crystal & theory & remark & bond dissociation energy at 0 K [eV] \\
\hline
gas-phase dissociation SnMe(OMe)2 → Sn(OMe)2 + CH3 & B2GP-PLYP-D3(BJ)//ωB97X-D3(BJ) & not checked against measurements & 0.65 \\
gas-phase dissociation Ti(vinyl)(OMe)3 → Ti(vinyl)(OMe)2 + OCH3 & r2SCAN-D4//ωB97X-D3(BJ) & not checked against measurements & 4.34 \\
gas-phase dissociation AlMe(SiMe3) → Al(SiMe3) + CH3 & B2GP-PLYP-D3(BJ)//ωB97X-D3(BJ) & not checked against measurements & 2.18 \\
vapor-phase elimination of atomic Br from COBr to give CO & B2GP-PLYP-D3(BJ)//ωB97X-D3(BJ) & not checked against measurements & -0.08 \\